DFT results

r2SCAN+U predicts that rubidium iron tetrafluoride (P4/mmm) has a bulk modulus B_0 of 55 GPa.
DFT-r2SCAN gives TmNi4Au (F-43m) a bulk modulus B_0 of 168 GPa.
DFT-r2SCAN predicts that Ca₂PdPt₃Ge₄ (P4̄m2) has a bulk modulus B_0 of 116 GPa.
r2SCAN+rVV10 predicts that Y2SnBi (Cmcm) has a bulk modulus B_0 of 64 GPa.